Computed values

According to transition-state theory on ωB97M-V//r2SCAN+rVV10, the etch step (*Ge)(*GeH)(*Si)Si(OH) + HF(g) + HF(g) → (*Ge)(*GeH)(*Si)SiF + HF(g) + H2O(g) (HF replacing OH, with a second HF as the proton's relay) on OH/H-terminated Si0.5Ge0.5(100) (OH on dimer Si, H on dimer Ge, on alternate sides of the row) (bonded neighbors of one Si in the initial state: O (1.66 Å), Si (2.37 Å), Ge (2.39 Å), Ge (2.46 Å), lateral cell area 1.22 nm²) (remark: r2SCAN+rVV10 missed its lab check on barriers; one random arrangement of the alloy) has a log10 of the surface reaction rate constant in s⁻¹ at 25 °C, from the adsorbed state of -0.3, a log10 of the surface reaction rate constant in s⁻¹ at 250 °C, from the adsorbed state of 4.8 and a log10 of the surface reaction rate constant in s⁻¹ at 600 °C, from the adsorbed state of 7.4.